Simulation summary

A-La2O3, point defect Sb(La), charge +1, spin 1/2, about C3v symmetry, nucleus: Sb with 4 O at 1.99 Å, part of the defect and with the most spin | hybrid DFT (HSE06) (remark: this charge is never the stable one) | quadrupole coupling eQVzz/h of ¹²¹Sb: 124 MHz | field-gradient asymmetry η: 0.00 | net spin on the atom (in its Voronoi cell): 0.374 electrons | net s spin on the atom (in its PAW sphere): 0.173 electrons | net p spin on the atom (in its PAW sphere): 0.084 electrons | net d spin on the atom (in its PAW sphere): 0.018 electrons
zinc-blende Si0.5Ge0.5, P(Ge)-Sb(Si) pair, an ordered alloy, charge +1, spin 1/2, about C3v symmetry, nucleus: Sb with 3 Ge at 2.61 Å and 1 P at 2.76 Å, part of the defect, 2.76 Å from the atom with the most spin | DD-PBE0 on HSE06 geometries | quadrupole coupling eQVzz/h of ¹²¹Sb: -145 MHz | net spin on the atom (in its Voronoi cell): 0.202 electrons
zinc-blende GaP, point defect Sb(Ga), charge -1, spin 1/2, about C3v symmetry, nucleus: Sb with 3 P at 2.59 Å, part of the defect and with the most spin | hybrid DFT (HSE06) | quadrupole coupling eQVzz/h of ¹²¹Sb: 405 MHz | field-gradient asymmetry η: 0.00 | net spin on the atom (in its Voronoi cell): 0.337 electrons | net s spin on the atom (in its PAW sphere): 0.061 electrons | net p spin on the atom (in its PAW sphere): 0.181 electrons | net d spin on the atom (in its PAW sphere): 0.001 electrons